W_Ga-H complex near the a-HfO₂/a-InGaZnO₄ interface (6.1 Å into the a-InGaZnO₄ from interface 1) was studied in r2SCAN meta-GGA (remark: one site in one model; includes a wider rearrangement of the stack; an unsure charge correction; not checked against measurements), where its energy required to remove the H atom to a free neutral atom at fixed defect charge +3 equals 1.95 eV, its hydrogen binding energy (positive when bound, relative to the free atom) for EF at the top of the valence band of amorphous InGaZnO₄ equals 4.70 eV, its binding energy Eb referenced to an isolated H atom, positive for a bound state, for the Fermi level at the middle of the amorphous InGaZnO₄ band gap equals 3.95 eV and its hydrogen binding energy (positive when bound, relative to the free atom) for EF at the bottom of the conduction band of amorphous InGaZnO₄ equals 3.19 eV.
A Sb-on-Zn substitution in ZnTe (charge-state-specific ground-state geometry) was studied in r2SCAN meta-GGA (remark: not checked against measurements), where its relaxation volume in charge state +2 with the Fermi level at the valence band maximum equals 31.9 Å3, its Ω_rel for q = +2 with EF at the conduction-band minimum equals 64.3 Å3, its slope of defect formation energy vs. (001) biaxial tensile strain, charge state +2, Fermi level at VBM equals -91 meV/% and its first derivative of the defect formation energy with respect to tensile strain, [110] uniaxial stress, q = +2, Fermi level pinned at the top of the valence band equals -45 meV/%.
a shorted capacitor of tetragonal (P4mm) BaTiO3 (001) on SrO-ended SrRuO3(001) and under Al(001) (17 cation planes thick, ending in TiO2, cubic perovskite SrRuO3 and fcc Al strained to fit the film, abrupt single-domain model, polarized away from the top interface, at the interface that the polarization points away from) was studied in r2SCAN+rVV10 (remark: not checked against measurements; an electrode reconstructed), where its number of contacts per unit area between film O and electrode Al atoms equals 12.7 per nm², its closest O(film)···Al(electrode) contact equals 1.87 Å, its average O–Al contact length (O in the film, Al in the electrode) equals 1.87 Å, its number of contacts per unit area between film Ti and electrode Al atoms equals 25.4 per nm², its closest Ti(film)···Al(electrode) contact equals 2.91 Å and its average Ti–Al contact length (Ti in the film, Al in the electrode) equals 2.91 Å.
Within PBEsol on HSE06 geometries, a Sc-on-Si substitution in 4H-SiC (4H polytype, charge 0, spin 1/2, on the quasi-cubic site of Si, about Cs symmetry, nucleus: C with 4 Si at 1.90 to 1.93 Å, 3.18 Å from the atom with the most spin) is found to have an isotropic HFCC for ¹³C of 1.06 MHz, a dipolar part of the ¹³C hyperfine interaction, (A∥ − A_iso)/2 of 3.84 MHz and a local spin population from Voronoi analysis of 0.037 electrons.
Within PBE0-D3(BJ) on r2SCAN+rVV10 geometries, one triplet O2 molecule in Si-rich a-SiN:H with 13 at.% H (Si₅₂N₅₆H₁₆ model) (remark: not checked against measurements; the glass is a bond-switching model; the search can miss sites where the gas takes an electron or reacts) is found to have a dissolution energy at the most favourable site (referenced to the free gas, negative for binding, 5-cell median) of -0.04 eV.
Within r2SCAN on rescaled PBEsol geometries, an unsupported 0.49-nm-thick nanosheet with (110) faces, made of cubic Ni (No. 225) (conduction along [1-10] at 300 K, 4 atomic planes thick) (remark: not checked against measurements) is found to have a ballistic conductance per unit width G/W of 9.85 G₀/nm, an area-specific ballistic conductance G_bal/A of 1.55 ×10¹⁵ S/m², a ballistic conductance per unit area relative to bulk of 0.915, a conductivity ratio σ/σ_bulk assuming equal, constant relaxation times of 0.992 and a relative contribution of the majority spin channel to the total ballistic conductance of 41 %.
Within HSE06 on r2SCAN geometries, an interstitial W atom in borosilicate glass with a B:Si ratio of 4:15 (q = +2, midgap Fermi level, mean over the most stable site in each supercell) (remark: not checked against measurements; the glass is a bond-switching model) is found to have an insertion energy relative to an isolated W atom of -0.87 eV.
Within rev-vdW-DF2, N(CH₃)₂-precovered Mo(321) (3.6 N(CH₃)₂ per nm²) with adsorbed SiH₃ (cell cross-section 1.11 nm^2) (remark: this method missed its lab check on clean surfaces; an adsorbed state may be short-lived) is found to have a formation energy (reference species: SiH₄(g), H₂(g)) of -1.64 eV and an adsorption energy penalty vs. the clean surface (positive = weaker binding) of 0.80 eV.
interstitial H near the SiO₂/Si₀.₇₅Ge₀.₂₅(001) interface, with the Si₀.₇₅Ge₀.₂₅ strained to Si (0.9 Å into the amorphous SiO2 from interface 2, bonded to 1 O at charge +1, bonded to 1 Si at charge -1, Fermi level at the VBM of Si0.75Ge0.25, against H2 molecules) was studied in r2SCAN meta-GGA (remark: one site in one model; its rebonding leaves an atom further out short of a bond; not checked against measurements), where its E^f (q = 0) equals 1.19 eV.
the aqueous cleavage of the Si-O bond of SiF3-OSiH3 (a cluster model of SiO2) by H3PO4 (no further explicit waters, etchant at 1 mol/L, associative path) was studied in ωB97M-V/SMD//B3LYP-D4 (remark: this method missed its lab check; the change with temperature is unreliable), where its Gibbs energy of activation at 80 °C taken as the largest increase from the reactants or any preceding minimum equals 65.6 kJ mol⁻¹, its decadic logarithm of the Eyring–Polanyi rate per bond in s⁻¹ at 80 °C with etchant at 1 mol dm⁻³ equals 3.2, its Gibbs energy of activation at 160 °C taken as the largest increase from the reactants or any preceding minimum equals 79.3 kJ mol⁻¹ and its decadic logarithm of the Eyring–Polanyi rate per bond in s⁻¹ at 160 °C with etchant at 1 mol dm⁻³ equals 3.4.
Within r2SCAN+rVV10, vacancy-compensated Al-doped Pca2₁ Hf₀.₂₅Zr₀.₇₅O₂, Al on 12.5% of cation sites and vacancies on 3.12% of O sites (stress-free, single Zr₂₁Hf₇Al₄O₆₂ special quasirandom structure, collective polarization reversal through the nonpolar tetragonal intermediate) (remark: not checked against measurements; a more distorted form of the stress-free polar phase is lower; the tetragonal structure is distorted; the reversed state isn't stable) is found to have a barrier toward the tetragonal phase of 11.0 meV per formula unit.
Within HSE06 hybrid DFT, Mg on Si's site next to Mg on Si's site in β-Si3N4 (P63/m) (in its lowest form at each charge) (remark: the pair may not be bound; the supercell may bias an open shell's anisotropy; not checked against measurements) is found to have a ΔE_form at ε_vol = -1.5% (hydrostatic), q = -3, EF at VBM of 486 meV, a ΔE_form at ε_vol = +1.5% (hydrostatic), q = -3, EF at VBM of -490 meV, an E_form(ε_biax = -2%) − E_form(ε_biax = 0), (001) plane, q = -3, EF = EV of 820 meV, an E_form(ε_biax = +2%) − E_form(ε_biax = 0), (001) plane, q = -3, EF = EV of -970 meV, a strain-induced shift in formation energy for the lowest-energy defect orientation, uniaxial stress along [100], -1% strain, q = -3, EF = E_VBM of 74 meV and a strain-induced shift in formation energy for the lowest-energy defect orientation, uniaxial stress along [100], +1% strain, q = -3, EF = E_VBM of -211 meV.
Within HSE06-D3(BJ)//r2SCAN+rVV10, the reaction PdH* + Cl* + H2(g) → PdH2* + HCl(g) at a top Pd atom (originally bonded to 4 Cl) on alpha-PdCl₂(110) (1.55 nm^2 surface supercell) (remark: not checked against measurements; a state may be metastable) is found to have a ΔE_uptake of the ligand of 0.97 eV.
Within PBE0-D3(BJ)//ωB97X-D3(BJ), the gas-phase dissociative electron attachment e⁻ + Fe(CO)3(NCMe) → Fe(CO)2(NCMe)⁻ + CO (NCMe: acetonitrile) (remark: not checked against measurements) is found to have a thermodynamic threshold (T = 0 K) of -0.21 eV.
A Ru interstitial defect in zincblende ZnS (No. 216) was studied in r2SCAN with HSE06 band edges (remark: a lower state may be missing), where its zero-phonon line (ZPL) for electron capture at q = +2 equals 2.06 eV, its dFC (electron capture, initial charge state +2) equals 0.54 eV, its average phonon energy for electron capture in charge state +2 equals 27 meV, its Huang–Rhys factor (lower bound) for electron capture in the +2 charge state equals 20.1, its classical barrier height Eb for radiationless electron capture at defect charge +2 equals 1.08 eV and its emission linewidth at room temperature for electron capture by the +2 charge state equals 0.41 eV.
Within optB88-vdW//rev-vdW-DF2, the reaction Ir(CH2CHCHCH2)(Cp)* → Ir(CH2CHCHCH2)* + (Cp)* on Ir(211) precovered with 7.7 NH per nm² (cell cross-section 1.82 nm^2) (remark: the same calculation in rev-vdW-DF2 missed its lab check on clean surfaces' barriers; any barrier to entering the layer is left out) is found to have a transition-state energy referenced to the vapor-phase reactant of -0.58 eV.
F on O's site in amorphous In-Zn oxide (In:Zn = 2:1) (at an O site originally bonded to In at 2.09 Å, In at 2.09 Å, In at 2.12 Å) was studied in DD-PBE0 (remark: a learned potential made the glass; not checked against measurements; one site in one model), where its Fermi level, counted upwards from the conduction band minimum, at which the ion takes two electrons and parts into a neutral O vacancy and a distant ion (charge +1) equals 0.68 eV.
An O vacancy with one H 2.4 Å away (charge 0; as H on metal; the missing O was bonded to 1 Ga and 3 Zn; the metals nearest to the vacant site are Ga at 1.7 Å, Zn at 2.1 Å, Zn at 2.1 Å, Zn at 2.5 Å and Ga at 3.2 Å) in amorphous Ga-Zn oxide (Ga:Zn = 1:5) was studied in HSE06 hybrid DFT (remark: not checked against measurements; a learned potential made the glass), where its relative energy referenced to the average of the two adjacent charge states (if positive, not stable at any Fermi level) equals 1.44 eV.
Within transition-state theory on HSE06-D3(BJ)//r2SCAN+rVV10, the reaction Zr-O-H* + ZrCl4 → Zr-O-ZrCl3* + HCl (next cycle's ligand exchange; following O-H* + ZrCl4 → O-ZrCl3* + HCl and then O-ZrCl3* + H2O → O-ZrCl2(OH)* + HCl and then O-ZrCl2(OH)* + H2O → O-ZrCl(OH)2* + HCl and then O-ZrCl(OH)2* + H2O → O-Zr(OH)3* + HCl; the grafted Zr is bonded to one O and one OH of the surface) on α-cristobalite SiO2(101) with 4.9 single silanols per nm² (1.63 nm² cell) (remark: r2SCAN+rVV10 missed its lab check on barriers; a lower path may exist; the products lie above the transition state) is found to have a log10 surface reaction rate constant (s⁻¹, from the adsorbed state, 100 °C) of -0.9, a log10 surface reaction rate constant (s⁻¹, from the adsorbed state, 200 °C) of 2.0, a log10 surface reaction rate constant (s⁻¹, from the adsorbed state, 300 °C) of 3.9 and a log10 surface reaction rate constant (s⁻¹, from the adsorbed state, 400 °C) of 5.2.
An O atom (bonded to 1 Ga and 2 Zn; 3.02 Å from the defect) at an O vacancy (charge 0; the missing O was bonded to 1 In and 3 Zn; nearest metals Zn at 1.5 Å, In at 1.9 Å, Zn at 2.3 Å, Zn at 2.5 Å and Zn at 3.7 Å) in In-Ga-Zn oxide (amorphous, 2:1:2 metal atomic ratio) was studied in LAK on r2SCAN geometries (remark: such values missed their lab check; a learned potential made the glass), where its ¹⁷O C_Q equals 4.66 MHz.
the reaction 27/2 ScSi(s) + Sc(acac)3(g) → 2 Sc2O3(s) + 21/2 ScH2(s) + 27/2 SiC(s) + 3/2 C(s) (acac: acetylacetonate) was studied in r2SCAN+rVV10//rev-vdW-DF2 (remark: this method missed its lab check, putting depositions too far uphill), where its reaction energy without zero-point or thermal corrections equals -27.72 eV, its reaction free energy ΔG(T = 200 °C, pi = 1 bar for each gas) equals -26.56 eV, its reaction free energy ΔG(T = 300 °C, pi = 1 bar for each gas) equals -25.86 eV and its reaction free energy ΔG(T = 400 °C, pi = 1 bar for each gas) equals -25.16 eV.
Within RPBE//rev-vdW-DF2, CuI adsorbed on Al/Cu-terminated θ-CuAl2(101) (remark: the same calculation in rev-vdW-DF2 missed its lab check) is found to have an adsorption energy E_ads (negative = bound) of -2.54 eV and a formation energy relative to Cu(s), HI(g) and H₂(g) of -1.36 eV.
A N-on-O substitution complexed with a Zr-on-Sc substitution in C-type Sc₂O₃ (charge 0, C1 symmetry, local vibrational mode: the only one) was studied in r2SCAN meta-GGA (remark: its lab check passed, but had no case like this), where its isotopic shift in harmonic frequency on replacing the defect's ¹⁴N with ¹⁵N equals -15.3 1/cm.
Within HSE06 on r2SCAN geometries, an In atom (bonded to 5 O at 2.10 to 2.21 Å) (the lower in coupling of 2 such) in In-Ga-Zn oxide (amorphous, 10:1:1 metal atomic ratio) (non-defective cell, melt-quench realization 7) (remark: such values missed their lab check, which had only other elements; a learned potential made the glass; the sign means little, as η is near 1) is found to have a C_Q (e²qQ/h) of ¹¹⁵In of -159 MHz.
Within r2SCAN meta-GGA, an O vacancy near the interface of amorphous Al2O3 on β-Ga2O3(-201) (1.1 Å into the amorphous Al2O3 from interface 1, at a site bonded to 3 Al) (remark: one site in one model; not converged with the cell's size; a lower structure may be missing; the same calculation in HSE06 missed its lab check) is found to have an effective correlation energy U_eff at charge state +1 of -0.35 eV.
A Sn-on-In substitution complexed with a missing As atom in CuAu-I ordered In₀.₅Ga₀.₅As (No. 115) (q = 0, mostly random alloy modeled by alternating In/Ga (001) layers) was studied in r2SCAN meta-GGA (remark: such values missed their lab check, which had only other elements; one k-point can split like atoms by about 0.3 eV), where its initial-state In 3d core-level shift ΔEB with respect to the perfect crystal for the atom at 2.4 Å from the defect centre equals 0.41 eV, its initial-state Ga 2p core-level shift ΔEB with respect to the perfect crystal for the atom at 3.0 Å from the defect centre equals -0.06 eV, its initial-state Ga 2p core-level shift ΔEB with respect to the perfect crystal for the atom at 3.6 Å from the defect centre equals 0.52 eV, its initial-state Ga 2p core-level shift ΔEB with respect to the perfect crystal for the atom at 4.3 Å from the defect centre equals -0.08 eV, its initial-state In 3d core-level shift ΔEB with respect to the perfect crystal for the atom at 4.4 Å from the defect centre equals 0.06 eV and its initial-state Ga 2p core-level shift ΔEB with respect to the perfect crystal for the atom at 4.4 Å from the defect centre equals -0.10 eV.
Within ωB97M-V//r2SCAN+rVV10, the reaction Zr(NMe2)3* + F* → Zr vacancy + ZrF(NMe2)3(g) at a top Zr atom (originally bonded to 6 F) on amorphous ZrF4 (1.39 nm² cell) (remark: not checked against measurements; a state may be metastable; one site of one small amorphous model) is found to have a desorption energy of the etching product of 3.35 eV.
A Pt-on-Si substitution in zircon-type ZrSiO₄ was studied in DD-RSH-CAM (remark: spin-orbit coupling matters here, and is left out; less sure for a partly filled d or f shell), where its E(2+/+) - E_VBM equals 1.62 eV, its E_CBM - E(2+/+) equals 6.37 eV, its E(+/0) - E_VBM equals 2.32 eV, its E_CBM - E(+/0) equals 5.68 eV, its E(0/-) - E_VBM equals 3.87 eV and its E_CBM - E(0/-) equals 4.12 eV.
the gas-phase ligand exchange Ti(N(CH3)2)3Cp + Zn(C2H5)2 → Ti(N(CH3)2)2(C2H5)Cp + Zn(N(CH3)2)(C2H5) was studied in PBE0-D3(BJ)//ωB97X-D3(BJ) (remark: not checked against measurements), where its molar reaction enthalpy ΔrH at T = 298 K equals 56.3 kJ mol⁻¹.
gaseous In(NMe3) (name: (trimethylamine)indium) was studied in G0W0@ωB97X-D3(BJ)//ωB97X-D3(BJ) (remark: not checked against measurements), where its vertical ionization energy from occupied level 7 (counted from the HOMO, degenerate levels as one) equals 13.9 eV, its vertical ionization energy from occupied level 8 (counted from the HOMO, degenerate levels as one) equals 14.7 eV, its vertical ionization energy from occupied level 9 (counted from the HOMO, degenerate levels as one) equals 16.6 eV, its vertical ionization energy from occupied level 10 (counted from the HOMO, degenerate levels as one) equals 16.9 eV, its vertical ionization energy from occupied level 11 (counted from the HOMO, degenerate levels as one) equals 20.4 eV and its vertical ionization energy from occupied level 12 (counted from the HOMO, degenerate levels as one) equals 23.0 eV.
RhAl (CsCl prototype), Σ5 (310)[001] symmetric tilt GB, Ag on Rh site (0.84 nm² per solute atom) was studied in RPBE (remark: not checked against measurements), where its Rice-Wang ΔW_sep per solute, most favorable free-surface site on either side of the fracture (< 0 embrittling) equals -1.07 eV.
Within LAK on r2SCAN geometries, an O atom (bonded to 3 Ga; 3.32 Å from the defect) at an O vacancy (charge 0; the missing O was bonded to 3 Ga; nearest metals Ga at 1.5 Å, Ga at 1.5 Å, Ga at 2.0 Å, Ga at 3.2 Å and Zn at 3.3 Å) in gallium zinc oxide (amorphous, 5 Ga per 1 Zn) (remark: such values missed their lab check; a learned potential made the glass) is found to have a ¹⁷O C_Q of 5.92 MHz.